crystal	symmetry	system	functional	remark	result
clean (2×2) adatom-reconstructed Si(111) surface, with rest atoms, after uptake of 5.2 H atoms/nm²	-	removal of one surface atom as SiH(g), periodic surface cell, 1.53 nm² in area	r2SCAN+rVV10	not checked against measurements; a rebuilt layer, which a real surface needn't reach; an upper bound	ΔE_rem (minimum over sites found, any ligands supplied by the surface) 5.09 eV
(101) surface of α-cristobalite SiO2 with 4.9 F/nm²	-	ligand transfer F* + Si(CH3)4 → CH3* + SiF(CH3)3, which hands CH3 to a top Si atom (originally bonded to 3 O and 1 F), periodic surface cell, 1.63 nm² in area	HSE06-D3(BJ)//r2SCAN+rVV10	r2SCAN+rVV10 missed its lab check on barriers	forward activation barrier starting from the adsorbed reactant 2.58 eV; energy of the transition state relative to the isolated reactants 2.19 eV; reverse activation energy from the adsorbed products 2.87 eV; max_(i<j) (Ej − Ei) along the reaction path, including desorption 2.58 eV
amorphous-phase InGaZnO4	-	Zn atom (neighbours O at 1.96, 2.01 and 2.10 Å; nearest metal Ga at 2.71 Å; 1.61 Å from the defect) at an O vacancy (charge +1; the missing O was bonded to 1 In, 1 Ga and 2 Zn; nearest metals Zn at 1.6 Å, Ga at 1.9 Å, Zn at 2.3 Å, In at 3.0 Å and Ga at 3.2 Å)	LAK on r2SCAN geometries	not checked against measurements; a learned potential made the glass; the structure isn't a minimum in HSE06; the isotropic part lacks core polarization; this form is never the stable one in HSE06	isotropic part of the ⁶⁷Zn hyperfine interaction 258 MHz; ⁶⁷Zn hyperfine coupling Axx (smallest-magnitude principal value) 248 MHz; intermediate-magnitude principal component of the zinc-67 hyperfine interaction 251 MHz; ⁶⁷Zn hyperfine coupling Azz (largest-magnitude principal value) 277 MHz
vanadium–lanthanum neutral-atom pair in isolation	-	lowest potential curve found, separated-atom asymptote set to zero	scalar-relativistic Hartree-Fock	not checked against measurements	energy relative to the separated atoms at R = 2.2 Å 2.347 eV
attack of H3PO4(aq) that breaks the Si–N bond of Si(NH2)F2-NH2 (a cluster representing silicon nitride)	-	with 3 extra explicit water molecules and 1 M etchant, via an associative route	LC-ωPBE-D3(BJ)/SMD//B3LYP-D4	this method missed its lab check; in ωB97M-V/SMD it lies below a neighboring minimum, so is no barrier from that side	Gibbs free energy of the second transition state (H transfer) relative to the separated reactants at 25 °C 20.6 kJ mol⁻¹; TS5 Gibbs energy minus the sum of the isolated reactant Gibbs energies (2 H transfers, T = 25 °C) -88.1 kJ mol⁻¹
gas-phase reaction NbMe5 + H2O → NbMe4(OH) + CH4	-	-	CCSD(T)//PBE0-D3(BJ)	not checked against measurements; the barrier from the reactants' complex may be much higher	enthalpy of activation at 298 K (one step, relative to separated reactants) 16.8 kJ mol⁻¹
NH2- and H-covered AlN(10-10), each outermost Al bearing one NH2 and each outermost N one H	-	reaction N-AlEt2* + N2H4 → N-AlEt(NHNH2)* + C2H6 (co-reactant's ligand exchange; following N-H* + AlEt3 → N-AlEt2* + C2H6; the grafted Al is bonded to one N and one NH2 of the surface), slab model with a 0.93 nm² lateral cell	HSE06-D3(BJ)//r2SCAN+rVV10	not checked against measurements	E_ads of the unreacted molecule (negative = bound) -0.53 eV; ΔE_rxn from the separated reactants to the separated products -0.89 eV; reaction energy ΔE, separated reactants → separated products, at the most favorable site found -1.23 eV; energy change from separated reactants to products still adsorbed on the surface -1.07 eV; energy needed to release the adsorbed product into the gas phase 0.18 eV
bromine–ruthenium neutral-atom pair in isolation	-	lowest potential curve found, separated-atom asymptote set to zero	scalar-relativistic LDA	not checked against measurements	energy relative to the separated atoms at R = 0.7 Å 725.4 eV; energy relative to the separated atoms at R = 0.8 Å 448.6 eV; energy relative to the separated atoms at R = 0.9 Å 281.5 eV; energy relative to the separated atoms at R = 1 Å 175.5 eV; energy relative to the separated atoms at R = 1.1 Å 108.4 eV; energy relative to the separated atoms at R = 1.2 Å 66.92 eV
β-gallium sesquioxide	C2/m, no. 12	Cu substituting for Ga, charge -1, spin 1/2, on the Ga site with 6 O at a mean 2.00 Å, about C1 symmetry, nucleus: O with 3 Ga at 1.83 to 2.01 Å and 1 Cu at 2.25 Å, 2.25 Å from the atom with the most spin	HSE06	-	atomic p spin population ρp (PAW sphere) 0.010 electrons
W(110)/a-HfO2/W(110)	-	O atom (bonded to 1 Hf at 2.04 Å and 3 W at 2.09 to 2.16 Å; 1.2 Å outside the electrode's outer plane) in a stack	LAK ΔSCF on r2SCAN geometries	atoms' shifts narrowly missed their lab check; one small model of the interface; the stack has a lower, rebuilt form; the oxide's binding energies are probably too high	O 1s core-electron binding energy (CEBE) from the Fermi level, with one-line calibration to experiment 531.59 eV
monoclinic HfO2	P21/c	interstitial Ni, charge +3, spin 1/2, about C1 symmetry, nucleus: O with 1 Ni at 1.83 Å and 3 Hf at 2.18 to 2.28 Å, 1.83 Å from the atom with the most spin	r2SCAN on HSE06 geometries	-	oxygen-17 quadrupole coupling constant (QCC) -6.10 MHz; spin-up minus spin-down electron count in the atom's Voronoi cell -0.016 electrons
gaseous SeMe2	-	name: dimethylselenium	ωB97M-V//ωB97X-D3(BJ)	-	first vertical ionization energy 8.28 eV
IrSi	Pnma	C migration by the interstitial mechanism, in the fastest direction, along [001], under 1 bar each of CH4 and H2, as if the solution stayed dilute and no compound formed	r2SCAN+rVV10 + harmonic transition-state theory on rescaled r2SCAN geometries and vibrations	not checked against measurements	log10 P (permeability in atoms/m/s, T = 100 °C) -39.3; log10 P (permeability in atoms/m/s, T = 400 °C) -9.4; log10 P (permeability in atoms/m/s, T = 800 °C) 4.8
gas-phase dissociative electron attachment e⁻ + AlHEt → AlH⁻ + C2H5	-	-	B2GP-PLYP-D3(BJ)//ωB97X-D3(BJ)	not checked against measurements	minimum energy thermochemically required for the reaction at 0 K 1.60 eV
orthorhombic nickel monosilicide (NiSi)	Pnma, no. 62	In substituting for Ni	PBEsol	not checked against measurements	ΔEf relative to the most stable In site (Ni-rich limit set by E_f = 0 for a native defect) 3.93 eV; ΔEf relative to the most stable In site (Si-rich limit set by E_f = 0 for a native defect) 0.00 eV; relative formation energy of In (most stable site = 0) at chemical potentials midway between the two limits 1.87 eV
perovskite-type SrTiO3 in which barium replaces 3 of the strontium atoms in 4 formula units	-	lowest arrangement found, (001) film clamped to the lattice of SrRuO3, space group P4mm, pseudocubic axes a ≤ b, single domain at 0 K and fixed strain	PBEsol	the same calculation in r2SCAN+rVV10 missed its lab check; for one orientation of the dopants; the cell is polar, so this may be a frozen ferroelectric's response; omits the quantum motion that keeps real SrTiO3 non-polar	large-signal out-of-plane permittivity over ±1 MV/cm 29.3; polarisation response to a 1 MV/cm field normal to the film, in the less polarisable sense 2.41 μC cm⁻²; ESD (1 MV/cm, field normal to film, stiffer sense) 1.17 J/cm³